Task: estimate the rMS-RPBEl result for La2AgAu (Pmn2_1) (remark: doubtful: it includes the strain energy of another functional's geometry).
Answer: enthalpy of mixing ΔH_mix from the Pnma end members LaAu and LaAg -3.252 meV per atom

Task: estimate the rMS-RPBEl result for La4AgAu3 (Pm) (remark: doubtful: it includes the strain energy of another functional's geometry).
Answer: enthalpy of mixing ΔH_mix from the Pnma end members LaAu and LaAg -3.392 meV per atom